Relaxed structures from a DFT study of Si on Ga's site at the Sb core of the 90° Shockley partial in GaSb (F-43m)

They can include metastable forms and reference structures, such as a clean host or a free molecule. Learned potentials proposed many of the starting structures, and made any amorphous part.

The defect in the dipole's cell (Ga287Sb288Si, charge -1), relaxed in r2SCAN:
576
Lattice="21.2393 -21.3152 0.0118 23.7565 21.3152 -0.032 0 0 17.3492" pbc="T T T"
Sb 22.119 -18.212 0.013
Ga 24.593 -17.312 0.011
Sb 16.969 -14.652 0.009
Sb 24.487 -14.655 0.007
Ga 19.478 -13.759 0.013
Ga 26.953 -13.72 0.001
Sb 11.884 -11.104 0.016
Sb 19.443 -11.094 0.009
Sb 26.918 -11.079 -0.002
Ga 21.953 -10.211 0.006
Sb 21.986 -7.55 0.008
Ga 24.494 -6.658 0.003
Ga 31.91 -6.699 0.017
Ga 9.306 -6.628 0.015
Ga 16.986 -6.649 0.001
Sb 31.95 -4.05 0.01
Sb 9.216 -3.962 0.018
Sb 17.109 -3.987 -0.003
Sb 24.612 -3.997 0.005
Ga 4.153 -3.107 0.014
Ga 19.661 -3.109 0.005
Ga 27.124 -3.104 -0.004
Sb 20.023 -0.463 0.011
Ga 1.244 0.445 0.032
Ga 22.544 0.452 0.004
Sb 38.339 3.038 -0.003
Sb 22.847 3.102 -0.001
Sb 15.511 3.237 -0.002
Ga 33.082 3.921 0.025
Ga 25.367 4.01 -0.011
Ga 40.833 3.999 -0.01
Ga 17.989 4.055 0
Sb 33.097 6.608 -0.004
Sb 18.062 6.686 0
Sb 25.497 6.665 -0.003
Ga 28.026 7.529 0.004
Ga 35.634 7.514 -0.012
Ga 20.545 7.569 -0.007
Sb 20.572 10.214 -0.006
Sb 28.066 10.196 -0.001
Ga 15.618 11.021 -0.004
Ga 23.059 11.11 -0.012
Ga 30.583 11.087 0.005
Sb 15.601 13.645 0.013
Sb 23.025 13.763 -0.016
Sb 30.558 13.758 -0.009
Ga 18.052 14.594 -0.024
Ga 25.518 14.652 -0.016
Sb 25.415 17.309 -0.022
Ga 20.403 18.186 -0.02
Ga 34.456 -3.286 0.125
Sb 3.784 -0.451 0.096
Ga 8.605 0.428 0.077
Ga 14.942 0.678 0.344
Sb 34.887 -0.694 0.486
Ga 12.656 0.664 1.342
Sb 13.228 -3.866 2.002
Sb 37.502 -0.641 2.039
Sb 11.874 3.155 2.022
Sb 30.622 -11.094 2.144
Ga 13.174 -6.557 2.093
Ga 15.857 -3.049 2.142
Ga 26.323 0.467 2.114
Ga 42.536 0.461 2.139
Ga 29.191 3.935 2.147
Ga 7.029 4.055 2.121
Ga 14.283 4.152 2.131
Ga 9.413 7.594 2.095
Sb 21.657 17.286 2.144
Ga 24.125 18.19 2.143
Sb 18.384 -18.203 2.18
Ga 20.871 -17.299 2.182
Sb 20.752 -14.645 2.177
Sb 28.188 -14.621 2.152
Ga 15.655 -13.806 2.18
Ga 23.245 -13.757 2.173
Sb 15.652 -11.115 2.17
Sb 23.204 -11.101 2.171
Ga 33.115 -10.267 2.161
Ga 10.624 -10.177 2.19
Ga 18.176 -10.213 2.18
Ga 25.694 -10.2 2.172
Sb 33.105 -7.641 2.173
Sb 10.636 -7.477 2.178
Sb 18.216 -7.538 2.187
Sb 25.722 -7.547 2.171
Ga 35.606 -6.876 2.209
Ga 20.746 -6.66 2.18
Ga 28.217 -6.669 2.164
Sb 5.46 -3.973 2.193
Sb 20.874 -3.995 2.188
Sb 28.316 -4.012 2.164
Ga 30.816 -3.159 2.209
Ga 37.979 -3.247 2.157
Ga 23.405 -3.094 2.176
Ga 7.966 -3.025 2.229
Sb 31.098 -0.48 2.215
Sb 16.409 -0.432 2.241
Sb 23.76 -0.446 2.177
Ga 18.899 0.443 2.202
Ga 5.09 0.454 2.25
Sb 34.285 3.005 2.222
Sb 4.595 3.098 2.169
Sb 19.142 3.099 2.17
Sb 26.619 3.112 2.151
Ga 36.943 3.84 2.16
Ga 21.636 4.003 2.168
Sb 29.3 6.616 2.169
Sb 36.885 6.552 2.153
Sb 21.757 6.658 2.162
Sb 14.348 6.762 2.164
Ga 31.845 7.487 2.192
Ga 16.845 7.562 2.169
Ga 24.256 7.561 2.163
Sb 16.854 10.192 2.176
Sb 24.303 10.219 2.16
Sb 31.868 10.185 2.171
Ga 19.327 11.094 2.161
Ga 26.81 11.109 2.161
Sb 19.289 13.739 2.157
Sb 26.79 13.772 2.157
Ga 21.764 14.636 2.153
Ga 29.298 14.676 2.162
Sb 23.795 20.849 2.152
Sb 35.581 -4.276 2.27
Sb 7.681 -0.36 2.414
Ga 33.571 0.436 2.452
Sb 12.668 -0.383 3.871
Ga 12.08 -2.979 4.224
Ga 38.75 0.403 4.209
Ga 10.671 4.111 4.221
Sb 10.655 6.74 4.247
Sb 22.13 -18.205 4.35
Sb 16.971 -14.663 4.342
Sb 24.488 -14.651 4.342
Ga 19.48 -13.766 4.343
Ga 26.965 -13.753 4.336
Sb 19.451 -11.103 4.341
Sb 26.921 -11.103 4.336
Ga 14.389 -10.174 4.327
Ga 21.96 -10.213 4.34
Ga 29.402 -10.216 4.319
Sb 22.001 -7.552 4.34
Sb 29.415 -7.577 4.333
Sb 14.409 -7.477 4.301
Ga 31.906 -6.737 4.34
Ga 24.506 -6.646 4.339
Sb 39.215 -4.055 4.346
Sb 24.635 -3.985 4.338
Ga 4.118 -3.121 4.349
Ga 19.619 -3.09 4.349
Ga 27.159 -3.111 4.349
Sb 41.317 -0.461 4.277
Sb 27.477 -0.428 4.336
Ga 1.256 0.456 4.33
Sb 15.431 3.101 4.274
Sb 22.858 3.104 4.332
Sb 38.316 3.052 4.319
Sb 8.205 3.228 4.323
Ga 17.918 3.982 4.332
Ga 25.382 4.007 4.329
Ga 40.825 3.988 4.308
Sb 18.033 6.635 4.335
Sb 25.51 6.669 4.325
Ga 20.52 7.534 4.33
Ga 35.624 7.477 4.333
Ga 13.126 7.611 4.331
Ga 28.037 7.55 4.324
Sb 13.119 10.233 4.334
Sb 20.558 10.186 4.325
Sb 28.089 10.224 4.322
Ga 23.044 11.091 4.329
Ga 30.613 11.133 4.329
Sb 23.012 13.746 4.323
Sb 30.623 13.823 4.323
Ga 18.055 14.615 4.332
Ga 25.503 14.637 4.321
Sb 25.39 17.293 4.315
Ga 20.419 18.202 4.309
Ga 24.605 -17.303 4.35
Sb 11.878 -11.13 4.351
Ga 16.955 -6.615 4.352
Ga 9.39 -6.508 4.354
Sb 31.936 -4.105 4.379
Sb 17.044 -3.941 4.362
Sb 9.415 -3.796 4.357
Ga 34.403 -3.26 4.407
Sb 34.933 -0.703 4.353
Sb 3.765 -0.46 4.351
Sb 19.982 -0.443 4.422
Ga 15.152 0.428 4.39
Si 29.987 0.396 4.41
Ga 22.527 0.454 4.36
Sb 30.412 3.011 4.361
Ga 33.079 3.841 4.434
Sb 33.08 6.552 4.388
Ga 15.623 11.04 4.355
Sb 15.607 13.663 4.378
Ga 8.794 0.661 4.688
Ga 11.075 0.652 5.694
Sb 31.393 -0.463 6.42
Sb 11.818 3.143 6.369
Ga 9.429 7.585 6.436
Sb 18.363 -18.211 6.514
Ga 20.858 -17.31 6.518
Sb 20.745 -14.652 6.516
Sb 28.191 -14.608 6.519
Ga 15.691 -13.765 6.505
Ga 23.24 -13.763 6.513
Sb 15.669 -11.09 6.492
Sb 23.2 -11.104 6.511
Sb 30.636 -11.092 6.482
Ga 10.623 -10.183 6.517
Ga 18.191 -10.207 6.506
Ga 25.689 -10.201 6.501
Ga 33.12 -10.226 6.51
Sb 33.118 -7.598 6.517
Sb 10.634 -7.484 6.519
Sb 18.229 -7.542 6.501
Sb 25.719 -7.548 6.509
Ga 20.754 -6.663 6.504
Ga 28.214 -6.664 6.502
Ga 13.169 -6.562 6.49
Sb 5.434 -4.009 6.506
Sb 20.879 -4.005 6.499
Sb 28.319 -4.015 6.526
Sb 13.216 -3.869 6.48
Ga 7.927 -3.054 6.504
Ga 23.406 -3.103 6.504
Ga 37.986 -3.139 6.505
Ga 30.774 -3.039 6.494
Sb 23.753 -0.454 6.501
Sb 37.734 -0.482 6.465
Ga 26.26 0.481 6.517
Ga 42.543 0.452 6.451
Sb 4.597 3.114 6.509
Sb 19.119 3.088 6.504
Sb 26.6 3.122 6.509
Ga 37.012 3.935 6.512
Ga 14.301 4.009 6.459
Ga 21.628 3.987 6.499
Ga 29.157 3.975 6.529
Ga 7.042 4.071 6.519
Sb 21.752 6.648 6.498
Sb 29.282 6.644 6.493
Sb 36.939 6.616 6.5
Sb 14.327 6.659 6.479
Ga 16.815 7.525 6.503
Ga 24.256 7.544 6.496
Ga 31.82 7.521 6.527
Sb 16.844 10.165 6.519
Sb 24.3 10.203 6.493
Sb 31.86 10.206 6.505
Ga 19.324 11.065 6.494
Ga 26.807 11.089 6.492
Sb 19.298 13.709 6.487
Sb 26.778 13.751 6.487
Ga 21.765 14.64 6.491
Ga 29.283 14.646 6.485
Sb 21.662 17.295 6.483
Ga 24.134 18.201 6.487
Sb 23.841 20.866 6.484
Ga 35.609 -6.775 6.552
Sb 35.585 -4.152 6.582
Ga 15.809 -3.009 6.554
Sb 7.343 -0.437 6.61
Ga 18.671 0.447 6.583
Ga 4.864 0.451 6.557
Sb 34.489 2.979 6.594
Sb 16.068 -0.349 6.738
Ga 35.144 0.36 6.755
Sb 11.074 -0.414 8.202
Ga 29.969 0.403 8.483
Ga 29.414 -10.198 8.649
Sb 14.444 -7.526 8.636
Sb 39.216 -4.1 8.645
Ga 11.713 -3.008 8.55
Ga 38.946 0.43 8.589
Ga 10.685 4.091 8.556
Sb 10.647 6.719 8.603
Ga 13.13 7.567 8.642
Sb 13.124 10.196 8.647
Sb 22.124 -18.21 8.689
Ga 24.597 -17.309 8.686
Sb 24.492 -14.651 8.681
Sb 16.972 -14.645 8.681
Ga 19.482 -13.756 8.685
Ga 26.957 -13.714 8.674
Sb 11.878 -11.114 8.69
Sb 19.443 -11.093 8.682
Sb 26.924 -11.071 8.672
Ga 14.401 -10.206 8.664
Ga 21.952 -10.21 8.679
Sb 21.982 -7.552 8.681
Sb 29.433 -7.553 8.666
Ga 16.982 -6.652 8.673
Ga 24.487 -6.659 8.677
Ga 31.918 -6.669 8.671
Ga 9.305 -6.627 8.687
Sb 9.215 -3.962 8.691
Sb 17.104 -3.99 8.667
Sb 24.598 -4.002 8.682
Sb 31.955 -4.017 8.665
Ga 4.155 -3.107 8.691
Ga 19.655 -3.113 8.674
Ga 27.1 -3.098 8.672
Sb 20.013 -0.466 8.671
Sb 27.435 -0.455 8.668
Sb 41.424 -0.472 8.65
Ga 1.261 0.449 8.723
Ga 22.528 0.453 8.657
Sb 30.429 3.044 8.664
Sb 38.35 3.049 8.674
Sb 8.268 3.108 8.657
Sb 22.845 3.101 8.672
Sb 15.513 3.236 8.671
Ga 33.046 3.86 8.7
Ga 25.367 4.009 8.682
Ga 40.842 4.01 8.661
Ga 17.992 4.053 8.673
Sb 33.09 6.566 8.679
Sb 18.064 6.684 8.672
Sb 25.496 6.664 8.671
Ga 28.024 7.531 8.67
Ga 35.618 7.5 8.659
Ga 20.547 7.566 8.668
Sb 20.573 10.212 8.668
Sb 28.065 10.198 8.665
Ga 15.612 11.052 8.684
Ga 23.061 11.106 8.662
Ga 30.582 11.086 8.676
Sb 15.589 13.686 8.713
Sb 23.027 13.76 8.659
Sb 30.558 13.758 8.663
Ga 18.06 14.579 8.652
Ga 25.519 14.65 8.659
Sb 25.417 17.307 8.654
Ga 20.413 18.176 8.657
Ga 34.468 -3.279 8.807
Sb 3.796 -0.45 8.78
Ga 8.603 0.429 8.751
Ga 14.946 0.676 9.015
Sb 34.95 -0.699 9.261
Ga 12.659 0.663 10.014
Sb 37.584 -0.646 10.579
Sb 13.229 -3.865 10.675
Sb 31.032 -0.475 10.75
Sb 11.875 3.155 10.695
Sb 20.753 -14.645 10.85
Sb 28.191 -14.62 10.825
Ga 23.245 -13.758 10.847
Sb 15.649 -11.117 10.843
Sb 23.202 -11.102 10.843
Sb 30.627 -11.092 10.814
Ga 33.124 -10.268 10.823
Ga 25.691 -10.202 10.844
Sb 25.716 -7.551 10.842
Sb 33.111 -7.642 10.822
Ga 28.209 -6.665 10.832
Ga 13.175 -6.555 10.766
Sb 28.302 -4.011 10.833
Ga 38.003 -3.254 10.822
Ga 23.38 -3.099 10.848
Ga 30.797 -3.132 10.848
Ga 15.858 -3.048 10.815
Ga 26.208 0.467 10.82
Ga 42.545 0.469 10.831
Sb 4.597 3.098 10.845
Sb 19.144 3.095 10.843
Sb 26.618 3.106 10.841
Ga 36.926 3.841 10.828
Ga 21.637 3.999 10.846
Ga 29.192 3.97 10.84
Ga 7.031 4.055 10.795
Ga 14.284 4.151 10.805
Sb 29.289 6.64 10.84
Sb 36.879 6.554 10.823
Sb 21.76 6.655 10.838
Sb 14.349 6.762 10.837
Ga 9.417 7.596 10.767
Ga 16.846 7.56 10.841
Ga 24.258 7.56 10.839
Sb 16.856 10.19 10.847
Sb 24.304 10.218 10.835
Sb 31.869 10.188 10.841
Ga 19.331 11.088 10.839
Ga 26.812 11.107 10.833
Sb 19.294 13.732 10.835
Sb 26.792 13.771 10.83
Ga 21.769 14.632 10.83
Ga 29.299 14.676 10.836
Sb 21.663 17.283 10.823
Ga 24.131 18.188 10.823
Sb 23.802 20.848 10.842
Sb 18.389 -18.198 10.852
Ga 20.878 -17.298 10.857
Ga 15.652 -13.807 10.85
Ga 10.623 -10.172 10.861
Ga 18.172 -10.216 10.853
Sb 10.637 -7.473 10.85
Sb 18.208 -7.542 10.86
Ga 35.594 -6.817 10.923
Ga 20.736 -6.664 10.852
Sb 5.462 -3.973 10.868
Sb 20.856 -4.001 10.861
Ga 7.969 -3.025 10.904
Sb 16.412 -0.433 10.915
Sb 23.68 -0.446 10.855
Ga 18.905 0.44 10.873
Ga 5.095 0.455 10.932
Sb 34.274 2.982 10.924
Ga 31.84 7.49 10.859
Sb 35.566 -4.192 10.998
Sb 7.685 -0.36 11.092
Ga 33.507 0.412 11.178
Sb 12.673 -0.382 12.546
Ga 12.083 -2.977 12.899
Sb 41.243 -0.468 12.92
Ga 29.878 0.433 12.931
Ga 38.667 0.436 12.863
Sb 15.431 3.101 12.95
Ga 10.671 4.11 12.894
Sb 10.655 6.739 12.921
Sb 22.128 -18.208 13.026
Ga 24.603 -17.308 13.026
Sb 16.968 -14.66 13.014
Sb 24.481 -14.658 13.017
Ga 19.479 -13.769 13.016
Ga 26.958 -13.767 13.009
Sb 11.882 -11.115 13.023
Sb 19.445 -11.107 13.015
Sb 26.906 -11.122 13.008
Ga 14.393 -10.167 13.001
Ga 21.954 -10.221 13.013
Ga 29.387 -10.249 12.99
Sb 21.987 -7.561 13.013
Sb 29.38 -7.618 12.999
Sb 14.41 -7.472 12.975
Ga 31.879 -6.839 12.997
Ga 24.489 -6.66 13.009
Ga 16.956 -6.613 13.027
Ga 9.392 -6.505 13.028
Sb 31.871 -4.224 12.991
Sb 39.213 -4.064 13.019
Sb 24.605 -4.004 13.007
Sb 17.042 -3.94 13.039
Sb 9.419 -3.794 13.032
Ga 4.121 -3.121 13.026
Ga 19.614 -3.092 13.027
Ga 27.108 -3.107 12.998
Sb 3.764 -0.461 13.033
Sb 27.378 -0.453 12.993
Ga 1.254 0.454 13.019
Sb 22.856 3.103 13.013
Sb 30.429 3.056 13.028
Sb 38.316 3.082 12.983
Sb 8.206 3.227 12.998
Ga 17.919 3.976 13.005
Ga 25.381 4.011 13.004
Ga 40.838 3.993 12.979
Sb 18.036 6.628 13.004
Sb 25.509 6.673 13.004
Ga 20.522 7.531 13.006
Ga 35.628 7.498 13.001
Ga 13.125 7.61 13.004
Ga 28.034 7.563 13
Sb 13.115 10.233 13.006
Sb 20.56 10.184 13.003
Sb 28.089 10.233 13
Ga 15.622 11.028 13.024
Ga 23.047 11.09 13.004
Ga 30.613 11.139 13
Sb 23.015 13.745 13
Sb 30.625 13.827 12.996
Ga 18.054 14.604 13.008
Ga 25.507 14.634 12.998
Sb 25.394 17.29 12.994
Ga 20.411 18.195 12.981
Sb 19.965 -0.444 13.109
Ga 15.158 0.428 13.067
Ga 22.503 0.455 13.055
Ga 33.055 3.885 13.102
Sb 33.09 6.583 13.058
Sb 15.607 13.651 13.053
Ga 34.293 -3.299 13.158
Ga 8.799 0.661 13.364
Sb 33.787 -0.704 13.632
Ga 11.079 0.652 14.369
Sb 31.173 -0.665 14.965
Sb 11.818 3.144 15.044
Ga 30.742 -3.264 15.147
Sb 37.683 -0.497 15.099
Ga 42.469 0.443 15.121
Ga 14.3 4.011 15.135
Ga 9.427 7.577 15.111
Sb 23.793 20.863 15.149
Sb 18.355 -18.213 15.189
Ga 20.853 -17.316 15.192
Sb 20.737 -14.658 15.191
Sb 28.188 -14.613 15.193
Ga 15.703 -13.752 15.183
Ga 23.233 -13.773 15.188
Sb 15.675 -11.08 15.166
Sb 23.188 -11.115 15.185
Sb 30.631 -11.101 15.156
Ga 10.626 -10.176 15.192
Ga 18.196 -10.203 15.182
Ga 25.678 -10.221 15.175
Ga 33.115 -10.241 15.19
Sb 25.697 -7.571 15.179
Sb 33.104 -7.615 15.197
Sb 10.637 -7.478 15.194
Sb 18.23 -7.539 15.177
Ga 35.599 -6.809 15.221
Ga 20.755 -6.662 15.181
Ga 28.19 -6.708 15.172
Ga 13.171 -6.559 15.166
Sb 28.252 -4.064 15.172
Sb 5.436 -4.01 15.182
Sb 20.878 -4.004 15.179
Sb 13.218 -3.866 15.157
Ga 37.956 -3.16 15.167
Ga 7.929 -3.054 15.18
Ga 23.404 -3.102 15.179
Ga 15.811 -3.008 15.233
Sb 23.745 -0.454 15.196
Ga 4.869 0.45 15.233
Ga 26.251 0.476 15.175
Sb 4.596 3.112 15.185
Sb 19.117 3.088 15.183
Sb 26.611 3.119 15.177
Ga 21.625 3.987 15.175
Ga 29.165 3.999 15.163
Ga 37.037 3.975 15.191
Ga 7.042 4.067 15.194
Sb 21.753 6.647 15.176
Sb 36.95 6.646 15.168
Sb 14.325 6.661 15.154
Sb 29.28 6.663 15.175
Ga 16.818 7.512 15.172
Ga 24.255 7.548 15.171
Ga 31.818 7.542 15.193
Sb 16.849 10.148 15.182
Sb 24.3 10.206 15.171
Sb 31.86 10.222 15.177
Ga 19.323 11.066 15.17
Ga 26.808 11.089 15.172
Sb 19.297 13.713 15.166
Sb 26.78 13.75 15.166
Ga 21.763 14.643 15.164
Ga 29.285 14.646 15.161
Sb 21.658 17.3 15.159
Ga 24.13 18.203 15.16
Sb 35.565 -4.184 15.267
Sb 7.346 -0.437 15.285
Ga 18.67 0.447 15.271
Sb 34.514 3.052 15.262
Sb 16.067 -0.348 15.42
Ga 35.23 0.469 15.485
Sb 11.076 -0.414 16.877
Ga 11.713 -3.008 17.226
Ga 10.684 4.09 17.232
Ga 14.408 -10.2 17.341
Ga 29.408 -10.209 17.326
Sb 29.422 -7.566 17.341
Sb 14.448 -7.521 17.313
Sb 39.201 -4.078 17.322
Sb 27.542 -0.462 17.276
Sb 41.346 -0.471 17.328
Ga 38.821 0.384 17.315
Ga 30.114 0.456 17.269
Sb 8.268 3.107 17.333
Sb 30.476 3.093 17.302
Sb 10.645 6.717 17.28
Ga 13.127 7.568 17.32
Sb 13.119 10.196 17.331
